- substitutional Hf at a site 2.2 Å below the Rh(111) surface: RPBE on rescaled rev-vdW-DF2 geometries (remark: the same calculation in rev-vdW-DF2 missed its lab check on pure metals) E_sub (Hf replacing Rh, solid Hf and Rh as references) -2.92 eV, segregation energy relative to the equivalent site 4.3 Å below the surface (negative if this site is favored) -0.56 eV
- single Al-for-Mo substitution 1.7 Å deep in the Si-terminated (10-11) slab of hexagonal MoSi2, Al relaxes off the site: r2SCAN+rVV10 on rescaled rev-vdW-DF2 geometries (remark: the same calculation in rev-vdW-DF2 missed its lab check on pure metals) E_sub (Al replacing Mo, solid Al and Mo as references) 1.84 eV, segregation energy relative to the equivalent site 4.6 Å below the surface (negative if this site is favored) -1.26 eV
- B_Si defect 3.3 Å beneath the Ni/Si-terminated (010) surface of NiSi, axes b < a < c: r2SCAN+rVV10 on rescaled rev-vdW-DF2 geometries (remark: the same calculation in rev-vdW-DF2 missed its lab check on pure metals) substitution energy E_sub with BH3 gas minus 3/2 H2 as the B reservoir and solid Si as the Si reservoir 0.26 eV, segregation energy relative to the equivalent site 5.0 Å below the surface (negative if this site is favored) 0.06 eV
- Pd substituting for one Al atom at a depth of 2.8 Å in Al-terminated RuAl(100): BEEF-vdW on rescaled rev-vdW-DF2 geometries (remark: the same calculation in rev-vdW-DF2 missed its lab check on pure metals) E_sub (Pd replacing Al, solid Pd and Al as references) 2.13 eV, segregation energy relative to the equivalent site 5.8 Å below the surface (negative if this site is favored) -0.27 eV